Tl₂In₃Br₃I₂ (C2/m) | sX-LDA (remark: doubtful: it includes the strain energy of another functional's geometry) | energy of mixing ΔE_mix (reference states: Tl₅Br₃I₂ and In₅Br₃I₂, both in space group C2/m) 0.899 meV atom⁻¹